Calculations on the (100) surface plane of costibite (CoSbS) (thickness t = 9.1 Å) with PBEsol yield a work function of 4.83 eV.
With r²SCAN, we obtain for the (0001) surface plane of Mo<sub>3</sub>InSe<sub>3</sub> [P6<sub>3</sub>/m] (thickness t = 6.7 Å) a work function of 4.38 eV.
Calculations on the (100) surface plane of WGeSi [I4mm] (thickness t = 9.8 Å) with r2SCAN+SOC yield a work function of 4.91 eV.
Calculations on the (100) surface plane of eta2-AlCu (thickness t = 6.0 Å) with PBE yield a work function of 4.23 eV.
Calculations on Cl substituting for Se in a sheet of TaSe2 (7.14% Cl) with PBEsol (remark: doubtful) yield a work function of 5.37 eV.
With PBE+D4, we obtain for the (001) surface of In2B [Pnnm] (9.5 Å film) a work function of 4.12 eV.
Calculations on the (11-20) surface plane of Ag<sub>3</sub>Ge [P-6m2] (thickness t = 5.7 Å) with PBE yield a work function of 4.10 eV.
Calculations on a (001) slab of Ti<sub>3</sub>O<sub>5</sub> (thickness: approx. 10 Å) with LDA yield a work function of 3.56 eV.
Calculations on a (100) slab of MoPt (thickness ≈ 11 Å, indexed as {0001} in the underlying hexagonal cell) with LDA yield a work function of 5.40 eV.
Calculations on the (001) surface of TaNb2C3 [I4/mmm] (20.0 Å film) with PBEsol yield a work function of 3.69 eV.
With vdW-DF2, we obtain for the (111) surface plane of L12 PdAu<sub>3</sub> [Pm-3m] (thickness t = 7.1 Å) a work function of 5.41 eV.
With optB88-vdW, we obtain for the (001) surface plane of MoPt<sub>2</sub> [Immm] (thickness t = 8.3 Å) a work function of 5.66 eV.
With LDA, we obtain for the (11-20) surface of Ni2AuInBi [P3m1] (8.7 Å film) a work function of 4.55 eV.
With PBEsol, we obtain for Sb<sub>Mo</sub> in a sheet of TaMoS<sub>4</sub> (Sb doping level: 25%) a work function of 5.83 eV.
Calculations on As<sub>Te</sub> in a sheet of TlGaSeTe (As doping level: 11.1%) with PBE+D3(BJ) (remark: doubtful) yield a work function of 4.70 eV.
Calculations on a (100) slab of SrSnP (thickness: approx. 9 Å, indexing: ordered cell, substitution: Cd for outermost Sn) with PBE+D3(BJ) yield a work function of 3.64 eV.
With optB86b-vdW, we obtain for the (110) surface plane of B1 InN (thickness t = 6.6 Å) a work function of 4.73 eV.
Calculations on the (10-10) surface plane of ordered Hf<sub>0.5</sub>Zr<sub>0.5</sub>N [R-3m] (thickness t = 5.5 Å) with PBE yield a work function of 3.41 eV.
With PBE, we obtain for the (001) surface plane of beta-FeB (thickness t = 6.0 Å) a work function of 4.67 eV. When FeB (Pnma) is measured, the work function is 3.6 eV.
With PBEsol, we obtain for the (11-20) surface of CuFeSe2 [P3m1] (3.9 Å film) a work function of 5.15 eV.
With r²SCAN, we obtain for a (11-20) slab of Si<sub>3</sub>C (thickness ~8 Å, Sn replacing the outermost Si atoms) a work function of 4.17 eV.
With r²SCAN, we obtain for the (0001) surface plane of hexagonal close-packed Ir (thickness t = 6.7 Å) a work function of 5.75 eV. As measured, Ir (Fm-3m) has a work function of 5.27 eV (thermionic).
Calculations on the (100) surface plane of TiTaO<sub>4</sub> [I-4m2] (thickness t = 3.9 Å) with PBE yield a work function of 3.89 eV.
Calculations on the (100) surface plane of WAs<sub>2</sub> [C2/m] (thickness t = 4.0 Å) with PBEsol yield a work function of 4.60 eV.
With PBE, we obtain for the (110) surface of TiMoSi4 [F222] (8.2 Å film) a work function of 4.25 eV.
With PBE, we obtain for the (0001) surface plane of MnFe<sub>2</sub> [P-3m1] (thickness t = 4.9 Å) a work function of 4.20 eV.
Calculations on the (010) surface plane of CoNiCuAl<sub>3</sub> [Amm2] (thickness t = 6.1 Å) with PBEsol yield a work function of 4.74 eV.
With PBE, we obtain for the (10-10) surface plane of SiAl<sub>2</sub> [P-3m1] (thickness t = 7.4 Å) a work function of 4.14 eV.
With HSE06, we obtain for As<sub>Se</sub> (site 1 of 4) in a sheet of Sn<sub>2</sub>GeS<sub>2</sub>Se<sub>4</sub> (As doping level: 12.5%) (remark: doubtful: the k-mesh, or the interpolation on it, may be too coarse) a work function of 5.17 eV.
With LDA, we obtain for a sheet of C [R-3m] (1 layer) (remark: doubtful) a work function of 4.56 eV. As measured, C (graphene) has a work function of 4.56 eV (monolayer, one layer, transferred onto Al2O3/Al foil, KPFM).
With LDA, we obtain for the (110) surface of B2 FeRh [Pm-3m] (4.2 Å film) a work function of 5.14 eV.
Calculations on the (0001) surface of hcp Zn [P63/mmc] (12.4 Å film) with PBEsol yield a work function of 4.24 eV. When it is measured, the work function is 4.26 eV ((0001) face, photoelectric).